{"formula": "the gas-phase dissociative ionization e⁻ + CHFClBr → CHFCl + Br⁺ + 2 e⁻", "xc": "CCSD(T)//ωB97X-D3(BJ)", "thermochemical threshold energy at 0 K [eV]": 14.40}
{"formula": "dissociative attachment process e + AlBr₂ → Br + AlBr⁻ in the gas phase", "xc": "CCSD(T)//ωB97X-D3(BJ)", "remark": "not checked against measurements", "thermochemical threshold energy at 0 K [eV]": 2.02}
{"formula": "gas-phase electron-impact dissociative ionization RuH₂F + e⁻ → RuH₂⁺ (rearranged) + F + 2e⁻", "xc": "CCSD(T)//ωB97X-D3(BJ)", "remark": "not checked against measurements; a species has a lower, rearranged form", "thermochemical threshold energy at 0 K [eV]": 11.58}
{"formula": "reaction CoF₂(OH)(g) + e⁻ → CoF₂(g) + OH⁻(g)", "xc": "PBE0-D3(BJ)//ωB97X-D3(BJ)", "remark": "not checked against measurements", "thermochemical threshold energy at 0 K [eV]": 0.54}
{"formula": "gas-phase reaction e + CCl₃Br → CCl₂Br + Cl⁺ + 2e", "xc": "r²SCAN-D4//ωB97X-D3(BJ)", "thermochemical threshold energy at 0 K [eV]": 15.74}
{"formula": "the gas-phase dissociative ionization e⁻ + GeMe2I2 → GeMe2I + I⁺ + 2 e⁻", "xc": "PBE0-D3(BJ)//ωB97X-D3(BJ)", "remark": "not checked against measurements", "thermochemical threshold energy at 0 K [eV]": 13.28}
{"formula": "gas-phase DEA reaction Ta(SiCl₃)Cl₄ + e⁻ → Ta(SiCl₃)Cl₃ + Cl⁻", "xc": "B2GP-PLYP-D3(BJ)//ωB97X-D3(BJ)", "remark": "not checked against measurements", "thermochemical threshold energy at 0 K [eV]": 0.38}
{"formula": "gas-phase DEA channel CH₂FCF₃ + e⁻ → CH₂FCF₂⁻ (as loosely bound fragments) + F", "case": "parent molecule: 1,1,1,2-tetrafluoroethane", "xc": "PBE0-D3(BJ)//ωB97X-D3(BJ)", "remark": "not checked against measurements", "thermochemical threshold energy at 0 K [eV]": 3.19}
{"formula": "gas-phase dissociative electron attachment e⁻ + Si(iPr)F3 → SiF3⁻ + iPr", "xc": "ωB97M-V//ωB97X-D3(BJ)", "remark": "not checked against measurements", "thermochemical threshold energy at 0 K [eV]": 1.52}
{"formula": "dissociative attachment process e + CH₂(SiH₃)₂ → H + SiH₃CH₂SiH₂⁻ in the gas phase", "case": "parent molecule: 1,3-disilapropane", "xc": "B2GP-PLYP-D3(BJ)//ωB97X-D3(BJ)", "remark": "not checked against measurements", "thermochemical threshold energy at 0 K [eV]": 2.51}
{"formula": "ion-pair production in the gas phase (e + CH₂FCF₂ → CH₂F⁺ + CF₂⁻ + e)", "case": "parent molecule: 1,1,2-trifluoroethyl radical", "xc": "B2GP-PLYP-D3(BJ)//ωB97X-D3(BJ)", "remark": "not checked against measurements", "thermochemical threshold energy at 0 K [eV]": 11.21}
{"formula": "gas-phase dissociative electron attachment e⁻ + Ru(EtCp)Me → RuMe⁻ + EtCp", "xc": "PBE0-D3(BJ)//ωB97X-D3(BJ)", "remark": "not checked against measurements", "thermochemical threshold energy at 0 K [eV]": 3.10}
{"formula": "the gas-phase ion-pair formation e⁻ + SiF2(NH3) → SiF2⁻ + NH3⁺ + e⁻", "xc": "PBE0-D3(BJ)//ωB97X-D3(BJ)", "remark": "not checked against measurements", "thermochemical threshold energy at 0 K [eV]": 10.29}
{"formula": "gas-phase dissociative electron attachment e⁻ + GeEt2Cl2 → GeEtCl2⁻ + C2H5", "xc": "r²SCAN-D4//ωB97X-D3(BJ)", "remark": "not checked against measurements", "thermochemical threshold energy at 0 K [eV]": 0.19}
{"formula": "gas-phase dissociative electron attachment e⁻ + (SiMe2OMe)2O → CH3Si(O)(CH3)OCH3 + SiMe2(OMe)⁻", "case": "parent molecule: 1,3-dimethoxytetramethyldisiloxane", "xc": "PBE0-D3(BJ)//ωB97X-D3(BJ)", "remark": "not checked against measurements", "thermochemical threshold energy at 0 K [eV]": 4.95}
{"formula": "gas-phase electron-impact dissociative ionization FeH₂(CO)₄ + e⁻ → CO⁺ + FeH₂(CO)₃ + 2e⁻", "xc": "PBE0-D3(BJ)//ωB97X-D3(BJ)", "remark": "not checked against measurements", "thermochemical threshold energy at 0 K [eV]": 15.98}
{"formula": "gas-phase dissociative ionization e⁻ + InMe3(OMe2) → InMe2(OMe2) + CH3⁺ + 2 e⁻", "xc": "r²SCAN-D4//ωB97X-D3(BJ)", "remark": "not checked against measurements", "thermochemical threshold energy at 0 K [eV]": 12.67}
{"formula": "gas-phase reaction e + GeH₂Cl₂ → GeHCl₂ + H⁺ + 2e", "xc": "B2GP-PLYP-D3(BJ)//ωB97X-D3(BJ)", "remark": "not checked against measurements", "thermochemical threshold energy at 0 K [eV]": 16.93}
{"formula": "the gas-phase dissociative ionization e⁻ + Ga(GeH3)Cl2 → GaCl2 + GeH3⁺ + 2 e⁻", "xc": "r²SCAN-D4//ωB97X-D3(BJ)", "remark": "not checked against measurements", "thermochemical threshold energy at 0 K [eV]": 10.86}
{"formula": "gas-phase electron-impact dissociative ionization AsO(OH)₂ + e⁻ → OH⁺ + AsO(OH) + 2e⁻", "xc": "r²SCAN-D4//ωB97X-D3(BJ)", "remark": "not checked against measurements", "thermochemical threshold energy at 0 K [eV]": 14.67}
{"formula": "gas-phase dissociative electron attachment e⁻ + SiHMe2Cl → SiMe2Cl⁻ + H", "xc": "PBE0-D3(BJ)//ωB97X-D3(BJ)", "remark": "not checked against measurements", "thermochemical threshold energy at 0 K [eV]": 2.39}
{"formula": "gas-phase dissociative electron attachment e⁻ + SiH3(dmae) → SiH2(dmae)⁻ + H", "case": "dmae: 2-dimethylaminoethoxo", "xc": "CCSD(T)//ωB97X-D3(BJ)", "remark": "not checked against measurements", "thermochemical threshold energy at 0 K [eV]": 2.67}
{"formula": "dissociative attachment process e + GaCl₂(NH₂) → Cl + GaCl(NH₂)⁻ in the gas phase", "xc": "r²SCAN-D4//ωB97X-D3(BJ)", "remark": "not checked against measurements", "thermochemical threshold energy at 0 K [eV]": 2.11}
{"formula": "gas-phase DEA channel CH₂FCH₂ + e⁻ → CH₂FCH⁻ (as loosely bound fragments) + H", "case": "parent molecule: 2-fluoroethyl radical", "xc": "B2GP-PLYP-D3(BJ)//ωB97X-D3(BJ)", "remark": "not checked against measurements", "thermochemical threshold energy at 0 K [eV]": 2.55}